DFT results

Neutral lanthanum on the barium site (LaBa) in BaLaTe2 (space group R3m) (28-atom supercell) was studied in HSE06 hybrid DFT, where its near-Fermi-level density of states (DOS, window half-width ≈ 0.4 eV) equals 0.459 states/eV per atom.

Within HSE06 hybrid DFT, Hf4CuGa (space group P4/mcc) is found to have a near-Fermi-level density of states (DOS, window half-width ≈ 0.4 eV) of 0.842 states/eV per atom.

Neutral aluminum on the silver site (AlAg) (site 3 of 3) in Sr2Ag4In3Al (space group P-4m2) (30-atom supercell) was studied in HSE06 hybrid DFT, where its near-Fermi-level density of states (DOS, window half-width ≈ 0.4 eV) equals 0.420 states/eV per atom.

Within DFT-LDA, a neutral oxygen self-interstitial (O_i) in Zr2O (space group P-3m1) (27-atom supercell) is found to have a near-Fermi-level density of states (DOS, window half-width ≈ 0.4 eV) of 0.414 states/eV per atom.

Sm3YRh4 (space group Im-3m) was studied in r2SCAN meta-GGA, where its near-Fermi-level density of states (DOS, window half-width ≈ 0.4 eV) equals 1.484 states/eV per atom, its spin polarization near E_F equals 66.22 %, its largest atomic spin magnetic moment equals 5.244 μB and its energy of mixing ΔE_mix (reference states: SmRh and YRh, both in space group Pm-3m) equals -32.76 meV atom⁻¹.

Neutral zirconium on the nickel site (ZrNi) (7-fold site) in ZrNi3Ge2 (space group P63/mmc) (36-atom supercell) was studied in r2SCAN meta-GGA, where its near-Fermi-level density of states (DOS, window half-width ≈ 0.4 eV) equals 0.547 states/eV per atom.

Titanium at the hafnium position (TiHf) in HfMn4In (space group F-43m) (substituted fraction x = 1/4) was studied in DFT (PBEsol), where its near-Fermi-level density of states (DOS, window half-width ≈ 0.4 eV) equals 1.280 states/eV per atom, its spin polarization near E_F equals 22.09 %, its total spin moment per cell equals 6.431 μB and its largest atomic spin magnetic moment equals 0.777 μB.

Within DFT (PBEsol), BaZnGa (space group Pnma) is found to have a near-Fermi-level density of states (DOS, window half-width ≈ 0.4 eV) of 0.637 states/eV per atom, a VRH shear modulus G of 19.37 GPa, an E_VRH of 49.38 GPa, a ν_VRH of 0.275, a longitudinal wave velocity of the polycrystalline aggregate of 3.169 km/s and a transverse elastic wave velocity in the polycrystal of 1.766 km/s.

Within BEEF-vdW, sulfur at the oxygen position (SO) in Zr4O (space group Pm-3m) (substituted fraction x = 1/7) is found to have a near-Fermi-level density of states (DOS, window half-width ≈ 0.4 eV) of 0.849 states/eV per atom.

A neutral Sn vacancy in Pt5Sn (space group Cmmm) (36-atom cell) was studied in DFT (PBEsol), where its near-Fermi-level density of states (DOS, window half-width ≈ 0.4 eV) equals 0.857 states/eV per atom.

Y substituting for La in La3IrIn3Sn2 (space group P-62m) (16.7% Y) was studied in vdW-DF, where its near-Fermi-level density of states (DOS, window half-width ≈ 0.4 eV) equals 0.427 states/eV per atom.

Within HISS, RuAl12 (space group Im-3) is found to have a near-Fermi-level density of states (DOS, window half-width ≈ 0.4 eV) of 0.216 states/eV per atom.

HfNb7C6Si2 (space group P3m1) was studied in WC, where its near-Fermi-level density of states (DOS, window half-width ≈ 0.4 eV) equals 0.400 states/eV per atom.

Ca2AgAl7 (space group P4mm) was studied in HSE06 hybrid DFT, where its near-Fermi-level density of states (DOS, window half-width ≈ 0.4 eV) equals 0.202 states/eV per atom.

Within DFT (PBEsol), Nb6AgHg3 (space group Amm2) is found to have a near-Fermi-level density of states (DOS, window half-width ≈ 0.4 eV) of 0.612 states/eV per atom, a VRH shear modulus G of 49.03 GPa, an E_VRH of 131.9 GPa, an ω_max(Γ) of the simulation cell of 241.4 cm⁻¹, an energy of mixing ΔE_mix (reference states: Nb3Ag2 and Nb3Hg2, both in space group I4/mmm) of -11.25 meV atom⁻¹ and a ν_VRH of 0.345.

TaNbMo5P7 (space group P3m1) was studied in r2SCAN meta-GGA, where its near-Fermi-level density of states (DOS, window half-width ≈ 0.4 eV) equals 0.414 states/eV per atom.

Neutral zinc on the antimony site (ZnSb) (4-fold site) in Ca3Cu2Zn2Sb4 (space group P-3m1) (44-atom supercell) was studied in r2SCAN meta-GGA, where its near-Fermi-level density of states (DOS, window half-width ≈ 0.4 eV) equals 0.165 states/eV per atom.

Within HSE06 hybrid DFT, a neutral Mg vacancy (next to 7 Cu, 1 Ir and 6 Mg) in Mg3IrCu2 (space group P-3m1) (48-atom cell) is found to have a near-Fermi-level density of states (DOS, window half-width ≈ 0.4 eV) of 0.256 states/eV per atom.

Within v2-sregTM, neutral titanium on the rhodium site (TiRh) (next to 4 Mg, 6 Rh and 4 Ti) in MgTi2Rh3 (space group P4/mmm) (24-atom supercell) is found to have a near-Fermi-level density of states (DOS, window half-width ≈ 0.4 eV) of 0.804 states/eV per atom.

Within HSEsol, Ag substituting for Mg (8-fold site) in Mg4Sc5Au (space group P4/mmm) (1 in 16) is found to have a near-Fermi-level density of states (DOS, window half-width ≈ 0.4 eV) of 0.655 states/eV per atom.

Within rVV10, niobium at the platinum position (Nb_Pt) (site 1 of 2) in VPt3S8 (space group P-3m1) (substituted fraction x = 1/9) is found to have a near-Fermi-level density of states (DOS, window half-width ≈ 0.4 eV) of 0.414 states/eV per atom and a largest atomic spin magnetic moment of 1.229 μB.

Within mBEEF, gold at the copper position (AuCu) (site 2 of 2) in PtCu3 (space group I4/mmm) (substituted fraction x = 1/24) is found to have a near-Fermi-level density of states (DOS, window half-width ≈ 0.4 eV) of 0.371 states/eV per atom.

Within rMS-RPBEl, Hf7Nb13MoW7C21 (space group R3) is found to have a near-Fermi-level density of states (DOS, window half-width ≈ 0.4 eV) of 0.331 states/eV per atom.

Within DFT (PBEsol), MnCr3Ga2 (space group Amm2) is found to have a near-Fermi-level density of states (DOS, window half-width ≈ 0.4 eV) of 0.779 states/eV per atom and an energy of mixing ΔE_mix (reference states: Mn2Ga and Cr2Ga, both in space group I4/mmm) of -11.91 meV atom⁻¹.